Calculated properties

compound & symmetry & method & remark & result \\
\hline
LiSrPrTeO6 & Cm & HSE06 & 4f levels left out & theoretical band gap 5.57 eV \\
COsV$_2$ & P6$_3$/mmc, hexagonal & r2SCAN & - & magnetic moment 0.00 μB per atom \\